Simulation summary

formula, space group, case, theory, result
AuAlTeS, Cc, -, r2SCAN+rVV10, magnetization M 0.00 μB/atom
Fe5Co4Ge, C2/m, (310) surface, r²SCAN, surface formation energy 2.46 J/m2
MgHf5N6, C2/m, slab: large, r²SCAN, meta-GGA (r2SCAN) adsorption energy for *H -0.69 eV
Ni4B3, Pnma, "(001) surface, no spin", r²SCAN, surface formation energy 2.48 J/m2
Gd2Te3, P-4m2, -, r²SCAN, "maximum local magnetic moment 7.06 μ_B; saturation magnetization 0.00 T; lowest energy among non-FM spin configurations, referenced to FM -2 meV per magnetic atom"
Sr2FeAlO6, Fm-3m, -, r²SCAN, magnetization M 0.00 μB/atom
Ac2HgS4, C2/m, -, HSE, computed minimum vertical gap between the valence and conduction bands 3.23 eV; computed energy gap including spin-orbit interaction 3.21 eV
GaAsO4, C2221, -, "HSE06 with spin-orbit coupling where it matters, over all directions", CBM effective mass 0.48 m_e